Computed values

Ni₃InSnSe₂ in R3̄m, no. 166 by vdW-DF-cx → density of states within about 0.4 eV of the Fermi energy 0.541 states/eV per atom
ZrPd₄Zn₅ in P4/mmm, no. 123, neutral v_{Zr} center, 40-atom supercell by GGA-PBEsol → density of states within about 0.4 eV of the Fermi energy 0.458 states/eV per atom
Hf₃Ge₂ in P4/mbm, no. 127, Ni_{Hf} center (4-fold site), 1 of 18 replaced by BEEF-vdW → density of states within about 0.4 eV of the Fermi energy 0.657 states/eV per atom
TiVWSi₆ in P2, no. 3, neutral Va_{Ti} center, 36-atom supercell by r²SCAN+SOC → density of states within about 0.4 eV of the Fermi energy 0.315 states/eV per atom
orthorhombic WP₂, Li_{W} center, 12.5% Li doping by BEEF-vdW → density of states within about 0.4 eV of the Fermi energy 0.261 states/eV per atom
TiHfCN in P4mm, P substituting for C (site 1 of 3), 1 in 12 by HSE → density of states within about 0.4 eV of the Fermi energy 0.236 states/eV per atom
Pt₂Ga₂Al in P3̄m1, no. 164 by GGA-PBEsol → density of states within about 0.4 eV of the Fermi energy 0.202 states/eV per atom
HfPt₃Se₅Te₃ in P3m1, no. 156, Sb_{Se} center (site 4 of 5), 1 of 15 replaced by rVV10 → density of states within about 0.4 eV of the Fermi energy 0.348 states/eV per atom
Ag₃SF₂ in C2/m, no. 12, Se_{S} center, 1 of 5 replaced by HSE → density of states within about 0.4 eV of the Fermi energy 0.180 states/eV per atom
Sr8Sb5S in I-4, neutral Sr interstitial, 28-atom cell by BLYP → density of states within about 0.4 eV of the Fermi energy 0.009 states/eV per atom
Al₂AsSb in R3̄m, no. 166 by r²SCAN+SOC → density of states within about 0.4 eV of the Fermi energy 0.322 states/eV per atom
Ca2Pt3PdSi4 in C222 by optB88-vdW → density of states within about 0.4 eV of the Fermi energy 0.422 states/eV per atom
Ti₂MnSe₃S₃ in Cm, no. 8 by r²SCAN → density of states within about 0.4 eV of the Fermi energy 0.257 states/eV per atom, spin polarization near EF 28.95 %, highest spin moment of any atom 3.179 μB
ZrCoPt2 in I4/mmm by r²SCAN → density of states within about 0.4 eV of the Fermi energy 0.467 states/eV per atom, spin polarization near EF -24.85 %, highest spin moment of any atom 1.874 μB
Hf₂V₃Fe in R3̄m, no. 166, Zr_{Hf} center, 1 of 8 replaced by GGA-PBEsol → density of states within about 0.4 eV of the Fermi energy 1.034 states/eV per atom
CuAuO₂ in I4₁22, no. 98 by TASK → density of states within about 0.4 eV of the Fermi energy 0.473 states/eV per atom
Hf4ZrSe6Te4 in P3m1, Sb substituting for Te (site 2 of 4), 1 in 12 by HSE06+D3(BJ) → density of states within about 0.4 eV of the Fermi energy 0.118 states/eV per atom
MgLa₂MoO₆ in C2/m, no. 12, Sb_{Mg} center, 1 of 4 replaced by HSE → density of states within about 0.4 eV of the Fermi energy 0.011 states/eV per atom, total magnetization of the cell 9 μB, highest spin moment of any atom 1.771 μB
ZrIrAs in Imm2, no. 44, neutral Zr_{As} center, 24-atom supercell by MS0 → density of states within about 0.4 eV of the Fermi energy 0.452 states/eV per atom
full-Heusler Co₂MnGa, Re_{Ga} center, 25% Re doping by r²SCAN → density of states within about 0.4 eV of the Fermi energy 0.548 states/eV per atom, total magnetization of the cell 20 μB, highest spin moment of any atom 3.328 μB
BaSrPd2Zn2 in C2/m by GGA-PBEsol → density of states within about 0.4 eV of the Fermi energy 0.427 states/eV per atom
La₂Pd₂In in P4/mbm, no. 127 by LAK → density of states within about 0.4 eV of the Fermi energy 0.606 states/eV per atom
Ti₃Rh₂NiGaAl₂ in Amm2, no. 38, neutral Nᵢ center, 27-atom supercell by r²SCAN+rVV10 → density of states within about 0.4 eV of the Fermi energy 0.488 states/eV per atom
Sc₄Si₃ in I4̄3d, no. 220 by HSE → density of states within about 0.4 eV of the Fermi energy 0.368 states/eV per atom